Al14Ca11O32 in C2, No. 5, conduction electrons / HSE06+SOC / thermoelectric power (TEP) at 300 K with doping of 1e+18 per cubic centimetre -414 μV K⁻¹ / thermoelectric power (TEP) at 300 K with doping of 1e+19 per cubic centimetre -222 μV K⁻¹ / thermoelectric power (TEP) at 300 K with doping of 1e+20 per cubic centimetre -72 μV K⁻¹
Mo3Mg2O8 in P63mc, No. 186, holes in the valence band / HSE06+SOC (remark: The holes are so heavy that they may hop rather than move in bands, which the calculation assumes) / thermoelectric power (TEP) at 300 K with doping of 1e+18 per cubic centimetre 815 μV K⁻¹ / thermoelectric power (TEP) at 300 K with doping of 1e+19 per cubic centimetre 616 μV K⁻¹ / thermoelectric power (TEP) at 300 K with doping of 1e+20 per cubic centimetre 418 μV K⁻¹ / thermoelectric power (TEP) at 300 K with doping of 1e+21 per cubic centimetre 221 μV K⁻¹
AlGaZnSe4 in I-4, No. 82, holes in the valence band / r²SCAN+SOC / thermoelectric power (TEP) at 300 K with doping of 1e+18 per cubic centimetre 543 μV K⁻¹ / thermoelectric power (TEP) at 300 K with doping of 1e+19 per cubic centimetre 351 μV K⁻¹ / thermoelectric power (TEP) at 300 K with doping of 1e+20 per cubic centimetre 189 μV K⁻¹ / thermoelectric power (TEP) at 300 K with doping of 1e+21 per cubic centimetre 77 μV K⁻¹
ordered Sr0.2Ca0.8Se in C2/m, No. 12, conduction electrons / HSE06+SOC / thermoelectric power (TEP) at 300 K with doping of 1e+18 per cubic centimetre -487 μV K⁻¹ / thermoelectric power (TEP) at 300 K with doping of 1e+19 per cubic centimetre -292 μV K⁻¹ / thermoelectric power (TEP) at 300 K with doping of 1e+20 per cubic centimetre -119 μV K⁻¹ / thermoelectric power (TEP) at 300 K with doping of 1e+21 per cubic centimetre -29 μV K⁻¹